Computed values

Hf2 O8 Si1 Zr1 (Amm2) (same cell size and shape as Hf2ZrTiO8) was studied in DFT-PBEsol, where its hole effective mass (harmonic mean over directions) equals 2.635 m_0.
CdBeSSe (Pmm2) was studied in DFT (r2SCAN), where its hole effective mass (harmonic mean over directions) equals 0.404 m_0.
Hf2 O8 Sn1 Zr1 (I-42m) was studied in DFT (r2SCAN), where its hole effective mass (harmonic mean over directions) equals 1.601 m_0.
Within DFT-PBE, Nb1 O4 Y1 (P2_1/c) is found to have a hole effective mass (harmonic mean over directions) of 4.201 m_0.